crystal  system  functional  remark  mixing enthalpy ΔH_mix with respect to GeMoO3 and GeSiO3 in the same 2D structure [meV per atom]
Ge2MoSiO6  sheet  MACE-MPA-0 (machine-learned potential)  doubtful: the cell and its end members may not have kept one structure  42.87